Simulation summary

Within PET-OMAD-S (machine-learned potential), Mg4In4Ge (space group Cm) (remark: without LO-TO splitting) is found to have a highest phonon wavenumber at q = 0 (without LO–TO splitting) of 222 1/cm.
Sc6AlGaN8 (space group C2) was studied in PET-OMAD-S (machine-learned potential) (remark: without LO-TO splitting), where its highest phonon wavenumber at q = 0 (without LO–TO splitting) equals 669 1/cm.
Within PET-MAD-S 1.6 (machine-learned potential), ordered Zn0.5Cd0.5Sb4 (space group P-1) (remark: without LO-TO splitting) is found to have a highest phonon wavenumber at q = 0 (without LO–TO splitting) of 186 1/cm.
Within GGA-PBEsol, YTaPb (space group P4/nmm) (remark: without LO-TO splitting) is found to have a highest phonon wavenumber at q = 0 (without LO–TO splitting) of 177 1/cm.
ZrCoNiCu (space group Pmmm) was studied in SevenNet-0 (machine-learned potential) (remark: without LO-TO splitting), where its highest phonon wavenumber at q = 0 (without LO–TO splitting) equals 200 1/cm.
Within MACE-MPA-0 (machine-learned potential), MgTaPt2 (space group Fm-3m) (remark: without LO-TO splitting) is found to have a highest phonon wavenumber at q = 0 (without LO–TO splitting) of 260 1/cm.
Ta5Bi (space group Cmmm) was studied in PET-MAD-S 1.6 (machine-learned potential) (remark: without LO-TO splitting), where its highest phonon wavenumber at q = 0 (without LO–TO splitting) equals 180 1/cm.
Y2CrRu2 (space group Immm) was studied in GGA-PBEsol (remark: without LO-TO splitting), where its highest phonon wavenumber at q = 0 (without LO–TO splitting) equals 209 1/cm.
CuCo4NiGa2 (space group R-3m) was studied in SevenNet-l3i5 (machine-learned potential) (remark: without LO-TO splitting), where its highest phonon wavenumber at q = 0 (without LO–TO splitting) equals 276 1/cm.
Within PET-MAD-S 1.6 (machine-learned potential), CsBiS2 (space group R3m) (remark: without LO-TO splitting) is found to have a highest phonon wavenumber at q = 0 (without LO–TO splitting) of 245 1/cm.
Within vdW-DF2, ScNi3B2 (space group P6/mmm) (remark: without LO-TO splitting) is found to have a highest phonon wavenumber at q = 0 (without LO–TO splitting) of 555 1/cm.
ZrNb2SiC4 (space group R3m) was studied in PET-OMat-S (machine-learned potential) (remark: without LO-TO splitting), where its highest phonon wavenumber at q = 0 (without LO–TO splitting) equals 644 1/cm.